Formula; System; Functional; Remark; Reduction of the lattice thermal conductivity at 300 K [%]; Added thermal resistivity at 300 K [m K/kW]
4H-silicon carbide; carbon-site vanadium, 4H phase, k site of the C sublattice, charge state 0, spin moment 3 μ_B per defect, V relaxed off-center as in a vacancy–interstitial complex, defect density 1e20 cm⁻³, averaged over crystal directions; r²SCAN + T-matrix and Boltzmann transport; "this method missed its lab check; leaves out scattering by the defect's spin or reorientation"; 60; 3.5